Crystal, Case, Method, Remark, Out-of-plane electronic polarizability per area over ε0 (slope of the potential step against the field) [Å]
3-layer stack of BN in Ab Bc Ca stacking, "site letters run upward, cations lowercase and anions uppercase, external field D/ε0 measured along the upward surface normal, nuclei fixed", r2SCAN+rVV10, not checked against measurements, 6.17
a 3-layer stack of InSe in AbbA CaaC AbbA stacking, "sites lettered from the bottom, anions in capitals, in an applied vertical field D/ε0, positive upward, atoms held fixed", rev-vdW-DF2, not checked against measurements, 22.41
"MoSSe/MoSSe bilayer (AbA BcB, bottom layer S-Mo-Se, top layer Se-Mo-S, both read upward)", "site letters run upward, cations lowercase and anions uppercase, external field D/ε0 measured along the upward surface normal, nuclei fixed", rev-vdW-DF2, not checked against measurements, 10.89
"MoS₂ (3 layers, stacking AbA/CaC/AbA)", "site letters run upward, cations lowercase and anions uppercase, external field D/ε0 measured along the upward surface normal, nuclei fixed", DFT-LDA, not checked against measurements, 15.60